Computed values

According to r²SCAN, V migration by the interstitial mechanism in TaN in P-6m2 has a Q_Bader(V), lowest-energy state of 0.36 e, a V magnetic moment in the lowest-energy configuration of 0 μ_B, a relaxation volume in the lowest-energy state of 18.6 Å³ and a minimum V-N distance in the ground state of 1.70 Å.

According to r²SCAN+rVV10, one V atom on free-standing monolayer 1H-WSe2 with two neighbouring Se vacancies in the upper face (where it lands from above) has an electrons lost by V according to Bader charge analysis of 0.83 e, an atomic moment of vanadium by Hirshfeld analysis of 1.34 μ_B, a spin moment of the whole cell (N↑ − N↓) of 1 μ_B, a d_min(V–W) of 2.54 Å and a d_min(V–Se) of 2.78 Å.

At the r²SCAN level, an extra V atom in amorphous Pd80Si20 (relaxed from the largest voids, mean over sites) (remark: a learned potential made the glass) shows a Bader charge of V at the saddle point of the lowest-barrier hop of 1.26 e, a VB(V) at the TS of the lowest-Ea hop of 10.0 Å³, a magnetic moment of V at the saddle point of the lowest-barrier hop of 1.60 μ_B and a d_min(V–X), X = any atom, at the lowest-energy-barrier saddle point of 2.38 Å.

At the r²SCAN level, a vanadium-on-aluminum substitution in niobium trialuminide (NbAl3) in I4/mmm (lowest-energy inequivalent site) shows a QTAIM atomic charge q(V) of 0.46 e, a V magnetic moment of 1.20 μ_B, a relaxation volume ΔV_rel of 0.7 Å³, a d_min(V-Nb) of 2.74 Å and a d_min(V-Al) of 2.85 Å.

According to r²SCAN, vanadium diffusing by the vacancy mechanism in ruthenium monosilicide (RuSi) in Pm-3m (Si-site substitutional–vacancy pair, vacancy also on the Si site) has a Q_Bader(V), lowest-energy state of 1.24 e, a V magnetic moment in the lowest-energy configuration of 0 μ_B, a relaxation volume in the lowest-energy state of -4.2 Å³, a minimum V-Ru distance in the ground state of 2.52 Å and a minimum V-Si distance in the ground state of 2.88 Å.

At the r²SCAN level, decohesion at a (100) layer of vanadium atoms substituting for titanium in titanium(III) nitride (TiN) in Fm-3m (V sheet, 2.79 per nm² or 1 per 4 primitive cells of the plane, charge-balanced cell, cut between atomic planes 2.12 Å apart, Ti and N outermost on either side, V still inside the crystal prior to cleavage) shows a QTAIM atomic charge q(V) of 1.57 e, a d_min(V-N) of 2.123 Å, a V magnetic moment of 1.48 μ_B and an out-of-plane expansion at the sheet of 0.02 Å.

At the r²SCAN level, vanadium hopping between interstitial positions in Ta5N6 in P6_3/mcm shows a QB(V, TS) from Bader charge analysis of 1.41 e, a transition-state vanadium magnetic moment of 1.77 μ_B, a relaxation volume at the saddle point of 12.0 Å³ and a shortest V-N interatomic distance at the saddle point of 1.86 Å.